Computed values

Task: estimate the r2SCAN meta-GGA result for Y on Al's site next to a vacancy of O in alpha-Al2O3 in R-3c (charge 0) (remark: such values missed their lab check, which had only other elements).
Answer: initial-state Al 2p binding-energy shift from the perfect crystal (one atom 2.3 Å from the defect's centre) -0.25 eV, initial-state Al 2p binding-energy shift from the perfect crystal (one atom 2.4 Å from the defect's centre) -0.04 eV and initial-state Al 2p binding-energy shift from the perfect crystal (one atom 2.5 Å from the defect's centre) -0.18 eV